Within DFT (LDA), cubic ordered Sn0.5Ge0.5 (F-43m) (-1.5% (110) biaxial strain) is found to have a volume of 27.6 Å³ per atom. Within MACE-MPA-0 (machine-learned potential), monoclinic Co2Ni5Al7 (P2/m) is found to have a volume of 11.9 Å³ per atom.